Calculations on an O interstitial complexed with a W-for-Hf substitution in ordered Hf₀.₅Zr₀.₅O₂ [Pc] (polar orthorhombic phase, Hf and Zr in alternate (001) planes, charge +1, spin 1/2, about C1 symmetry, nucleus: W with 7 O at 1.91 to 2.10 Å, part of the defect, 1.95 Å from the atom with the most spin) with PBEsol on HSE06 geometries (remark: transition-metal guests' couplings missed their lab check; this charge is never the stable one; the isotropic part lacks core polarization) yield an axial ¹⁸³W hyperfine coupling b (A∥ = a + 2b) of 1.02 MHz.
Calculations on a W-for-Hf substitution complexed with a Ba-for-Hf substitution in m-hafnium oxide (charge -2, spin 1, about C1 symmetry, nucleus: W with 7 O at 1.94 to 2.27 Å, part of the defect and with the most spin) with DD-PBE0 on HSE06 geometries (remark: transition-metal guests' couplings missed their lab check; the orbital term is left out, and may be large; the isotropic part lacks core polarization) yield an axial ¹⁸³W hyperfine coupling b (A∥ = a + 2b) of -9.04 MHz.